According to r2SCAN, Ti5Ir6Ga (space group Immm) has a Ti-3d N(EF) per eV per Ti atom of 0.73, an Ir-5d N(EF) per eV per Ir atom of 0.24, a Ga-4s N(EF) per eV per Ga atom of 0.059 and a Ga-4p N(EF) per eV per Ga atom of 0.24.
According to r2SCAN, Ni2Pd8Cu (space group C2/m) has a Ni-3d N(EF) per eV per Ni atom of 0.71, a Pd-4d N(EF) per eV per Pd atom of 0.67 and a Cu-3d N(EF) per eV per Cu atom of 0.22.
At the r2SCAN+rVV10 level, La6Sb2As3Se (space group C2/m) shows a Se-4p N(EF) per eV per Se atom of 0.034.
According to r2SCAN, CuMg2Se3 (space group P63/mcm) has a Cu-3d N(EF) per eV per Cu atom of 0.61 and a Se-4p N(EF) per eV per Se atom of 0.55.
At the r2SCAN level, La3Fe2Pd2Ge4 (space group Immm) shows a La-5d N(EF) per eV per La atom of 0.50, a La-4f N(EF) per eV per La atom of 0.053, a Fe-3d N(EF) per eV per Fe atom of 0.28, a Pd-4d N(EF) per eV per Pd atom of 0.13, a Ge-4s N(EF) per eV per Ge atom of 0.007 and a Ge-4p N(EF) per eV per Ge atom of 0.26.
At the r2SCAN level, Zr2TaRu3 (space group Cmmm) shows a Zr-4d N(EF) per eV per Zr atom of 0.35, a Ta-5d N(EF) per eV per Ta atom of 0.53 and a Ru-4d N(EF) per eV per Ru atom of 0.60.
According to r2SCAN, Zr2Cu2Al3 (space group Cmcm) has a Zr-4d N(EF) per eV per Zr atom of 0.54, a Cu-3d N(EF) per eV per Cu atom of 0.092 and an Al-3p N(EF) per eV per Al atom of 0.19.
According to r2SCAN, YGaSi (space group I41md) has an Y-4d N(EF) per eV per Y atom of 0.23, a Ga-4s N(EF) per eV per Ga atom of 0.025, a Ga-4p N(EF) per eV per Ga atom of 0.078 and a Si-3p N(EF) per eV per Si atom of 0.069.
At the r2SCAN level, Ti3MoGa (space group Cmcm) shows a Ti-3d N(EF) per eV per Ti atom of 1.05, a Mo-4d N(EF) per eV per Mo atom of 0.50, a Ga-4s N(EF) per eV per Ga atom of 0.048 and a Ga-4p N(EF) per eV per Ga atom of 0.34.
At the r2SCAN level, Pd7InBi2Te2 (space group I4/mmm) shows a Te-5p N(EF) per eV per Te atom of 0.58.
At the r2SCAN level, Li4AgGe (space group Cmcm) shows an Ag-4d N(EF) per eV per Ag atom of 0.055, a Ge-4s N(EF) per eV per Ge atom of 0.053 and a Ge-4p N(EF) per eV per Ge atom of 0.60.
At the r2SCAN level, YCo2Ga3 (space group Cmcm) shows an Y-4d N(EF) per eV per Y atom of 0.50, a Co-3d N(EF) per eV per Co atom of 0.91, a Ga-4s N(EF) per eV per Ga atom of 0.020 and a Ga-4p N(EF) per eV per Ga atom of 0.20.